First-principles data

LDA gives a neutral vacancy on the As sublattice (site 1 of 3) in rhombohedral In2Al5P4As3 (R3m) (supercell size: 42 atoms) a calculated HOMO-LUMO energy gap ΔEHL of 0.000 eV.

HSE06 predicts that a neutral Br self-interstitial in orthorhombic Li5NBr2 (Immm) (supercell size: 40 atoms) has a calculated HOMO-LUMO energy gap ΔEHL of 1.609 eV, a M_tot per cell of 1 Bohr magnetons and a largest on-site spin moment of 0.686 Bohr magnetons.

DD-RSH-CAM predicts that a Sb dopant on a Mg site in monoclinic Mg2TeO5 (C2/c) (1 in every 12 substituted) has a calculated HOMO-LUMO energy gap ΔEHL of 3.135 eV, a M_tot per cell of 1 Bohr magnetons and a largest on-site spin moment of 0.229 Bohr magnetons.

HSEsol gives neutral Li in an interstitial position in rhombohedral Ba2ScBiO6 (R-3) (supercell size: 30 atoms) a calculated HOMO-LUMO energy gap ΔEHL of 0.671 eV and a largest on-site spin moment of 0.211 Bohr magnetons.

PBEsol gives KCeSiS4 (P21) a calculated HOMO-LUMO energy gap ΔEHL of 0.000 eV.

optB88-vdW predicts that In6AlPSb6 (P1) has a calculated HOMO-LUMO energy gap ΔEHL of 0.017 eV.

sX-LDA predicts that an O dopant on a F site in α-calcium difluoride (dopant: O, 6.25%) has a calculated HOMO-LUMO energy gap ΔEHL of 4.062 eV, a M_tot per cell of 1 Bohr magnetons and a largest on-site spin moment of 0.808 Bohr magnetons.

HISS+SOC gives a Ni dopant on a Pd site in orthorhombic HfPdSi (Pnma) (dopant: Ni, 12.5%) a calculated HOMO-LUMO energy gap ΔEHL of 0.000 eV.

HSE06 predicts that monoclinic V3GaO8 (Cm) has a calculated HOMO-LUMO energy gap ΔEHL of 0.811 eV and a largest on-site spin moment of 0.998 Bohr magnetons.

PBEsol predicts that a Cl dopant on a Se site in trigonal Cd2SnS2Se (P3m1) (1 in every 4 substituted) has a calculated HOMO-LUMO energy gap ΔEHL of 0.000 eV.

M06-SX gives a Pt dopant on a Mg site in chalcopyrite magnesium germanium diphosphide (1 in every 8 substituted) a calculated HOMO-LUMO energy gap ΔEHL of 0.962 eV.

HSE06+D3(BJ) predicts that a Cl dopant on a Se site (6-fold site) in monoclinic Bi8Se3 (C2/m) (1 in every 9 substituted) has a calculated HOMO-LUMO energy gap ΔEHL of 0.000 eV.

r2SCAN predicts that a Cr dopant on a Cu site in cubic tricopper nitride (dopant: Cr, 4.17%) (remark: doubtful: the moment doesn't fit the electron count, so bands are partly filled on this k-mesh) has a calculated HOMO-LUMO energy gap ΔEHL of 0.000 eV.

HSE06 gives monoclinic Cd6Zn2S2AsSe5 (Pm) (short dopant–dopant distance) a calculated HOMO-LUMO energy gap ΔEHL of 0.000 eV.

HSE06 gives a N dopant on an O site (site 2 of 8) in monoclinic HfTi2VO8 (Cm) (1 in every 32 substituted) a calculated HOMO-LUMO energy gap ΔEHL of 0.000 eV, a M_tot per cell of 3 Bohr magnetons and a largest on-site spin moment of 0.982 Bohr magnetons.

DD-PBE0 gives a neutral vacancy on the In sublattice in tetragonal K3InBr4 (I4/mmm) (supercell size: 32 atoms) a calculated HOMO-LUMO energy gap ΔEHL of 1.915 eV, a M_tot per cell of 1 Bohr magnetons and a largest on-site spin moment of 0.396 Bohr magnetons.